{"compound": "bare Rh(111) slab", "system": "C atom (in CH3Cl2Si; bonded to 3 H and Si) of reacted SiMeCl3 (split into CH3Cl2Si (on Rh) and Cl (on Rh)), surface concentration Γ = 1.01 nm⁻²", "method": "r²SCAN ΔSCF on r²SCAN+rVV10 geometries", "remark": "not checked against measurements; other products may be lower", "core-level C 1s binding-energy shift (relative to C bonded to 3 H and Si in gaseous SiMeCl3, after adding the adsorbate-free surface's work function) [eV]": -1.73, "initial-state part of the C 1s shift (relative to C bonded to 3 H and Si in gaseous SiMeCl3, after adding the adsorbate-free surface's work function) [eV]": 0.26, "final-state (screening) part of the C 1s shift (relative to C bonded to 3 H and Si in gaseous SiMeCl3, after adding the adsorbate-free surface's work function) [eV]": -1.99}
{"compound": "reaction MoCp2Cl2* + AlH2* → MoCp2Cl* + AlH2Cl* on Mo(110)", "method": "RPBE//rev-vdW-DF2", "remark": "this method puts whole depositions too far uphill", "reaction energy E_rxn, non-interacting separate adsorbates [eV]": -2.63}
{"compound": "bare, unpassivated (110) RuAl", "system": "C atom (in C10H9Ru; bonded to H, 2 C and Ru, and to Ru of the surface) of reacted RuCp2 (split into C10H9Ru (on Al and Ru) and H (on Ru)), surface concentration Γ = 1.00 nm⁻²", "method": "RPBE ΔSCF on r²SCAN+rVV10 geometries", "remark": "not checked against measurements; other products may be lower", "C 1s core-electron binding energy shift (ΔCEBE) from C attached to H, 2 C and Ru in an isolated RuCp2 molecule after adding the work function of the surface without adsorbate [eV]": -0.93}
{"compound": "orthorhombic MgOs3B4", "space_group": "Cmcm, orthorhombic", "system": "at the r2SCAN equilibrium geometry, lattice constants ordered a < c < b", "method": "r²SCAN+SOC + Boltzmann transport with a constant mean free path", "remark": "the same calculation in r2SCAN missed its lab check; so anisotropic that a polycrystal's value can lie far from the mean", "weak-field ordinary Hall coefficient at 295 K with the magnetic field along the a axis [×10⁻¹⁰ m³/C]": -2.31, "ordinary RH (B ∥ b, B → 0, 295 K) [×10⁻¹⁰ m³/C]": 2.05, "weak-field ordinary Hall constant at 295 K for a c-axis field (positive if hole-like) [×10⁻¹⁰ m³/C]": -1.33, "directionally averaged low-field Hall coefficient R0 at T = 295 K [×10⁻¹⁰ m³/C]": -0.531}
{"compound": "amorphous HfO2 with 6.7 OH per nm²", "system": "bis(cyclopentadienyl)dimethylhafnium adsorbed on a full inhibitor layer of trimethoxy(propyl)silane (bound by Si(nPr)(OMe)3 + H* → SiC5H13O2* + CH4O; 2.5 per nm²), less one molecule per cell,, 1.19 nm² cell", "method": "rev-vdW-DF2//r²SCAN+rVV10", "remark": "not checked against measurements; one patch of a glass that a learned potential made", "molecular ΔE_ads (negative for binding) [eV]": -0.91}
{"compound": "cyclo[CH(CH2CH3)CH2CH2CH2CH2] adsorbed on Ni(111)", "method": "detailed balance with unit sticking on r²SCAN+rVV10//rev-vdW-DF2", "remark": "the same calculation in rev-vdW-DF2 missed its lab check on binding energies", "log10 k_des (s⁻¹) at 200 °C": 7.3, "log10 k_des (s⁻¹) at 300 °C": 8.9, "log10 k_des (s⁻¹) at 400 °C": 10.0}
{"compound": "dissociative ionization of gaseous HfOBr into HfO + Br⁺ + 2 e⁻ by electron impact", "method": "B2GP-PLYP-D3(BJ)//ωB97X-D3(BJ)", "remark": "not checked against measurements", "0 K thermochemical threshold energy [eV]": 15.32}
{"compound": "amorphous In-Ga-Zn-O (In:Ga:Zn = 2:2:1)", "system": "Ga atom (bonded to 4 O; 2.32 Å from the defect) at interstitial H (charge +1; as a hydroxyl; nearest metals Ga at 2.3 Å, Ga at 2.5 Å, Ga at 2.6 Å, In at 2.7 Å and In at 3.5 Å)", "method": "r²SCAN", "remark": "such values missed their lab check; a learned potential made the glass; includes a lasting rearrangement of the glass", "⁷¹Ga C_Q [MHz]": 14.4, "η (EFG)": 0.54}
{"compound": "reaction AlH(Cp)* → Al(Cp)* + H* on Al-terminated γ-TiAl(110)", "method": "harmonic transition-state theory on RPBE//rev-vdW-DF2", "decadic logarithm of the forward rate coefficient in s⁻¹ at 200 °C": 8.6, "decadic logarithm of the forward rate coefficient in s⁻¹ at 300 °C": 9.5, "decadic logarithm of the forward rate coefficient in s⁻¹ at 400 °C": 10.2, "log10 of the backward rate constant in site⁻¹ s⁻¹ at 300 °C and unit coverages": 5.2}
{"compound": "HF-mediated water attack that cleaves the Si–O bond of Si(CH3)(OH)2-OSiH3 (a molecular model of a low-κ organosilicate) in aqueous solution", "system": "explicit solvation by 3 extra waters, 1 molar etchant, direct channel, not via an adduct", "method": "ωB97M-V/SMD//B3LYP-D4", "remark": "this method missed its lab check", "ΔE‡_elec(gas) contribution to ΔG‡ (25 °C) [kJ mol⁻¹]": 46.4, "continuum solvation correction ΔΔG_solv to the free-energy barrier at 25 °C [kJ mol⁻¹]": -14.9, "zero-point correction to the Gibbs free energy barrier at 25 °C [kJ mol⁻¹]": 4.4, "thermal enthalpy contribution to the Gibbs free energy of activation at 25 °C [kJ mol⁻¹]": -5.8, "contribution of the entropy of activation to ΔG‡ at 25 °C (−TΔS‡) [kJ mol⁻¹]": 66.3}
{"compound": "Si36N22C28H54 model of a-SiCN:H at 39 at% H", "system": "reaction Si-C + H2S → Si-SH + H-C of one molecule with one Si-C bond, for one representative 1.9 Å Si–C bond, attacked Si coordinated by 1 N and 3 C, leaving C by 1 H and 3 Si, at 104°, 110° and 121° to the breaking bond", "method": "PBE0-D3(BJ) on r²SCAN+rVV10 geometries", "remark": "barely checked against measurements; the glass is a bond-switching model; probably about 0.2 eV too low, to judge by coupled cluster on molecules", "TS energy (relative to the isolated molecule and bare glass) [eV]": 2.75, "activation energy relative to the molecule's lowest-energy state next to the bond [eV]": 2.01}
{"compound": "decomposition of surface-bound CH2C(CH)CH to CH2C(C)CH* and H* on Ru/Si-terminated CsCl-type RuSi (110)", "method": "rev-vdW-DF2", "breaking C-H bond distance at the TS [angstrom]": 1.68, "ν_imag of the transition state (magnitude, slab frozen) [cm-1]": 785, "Bader charge on the adsorbate in the transition state (net) [e]": -1.83, "ZPE correction to Ea,fwd [eV]": -0.11}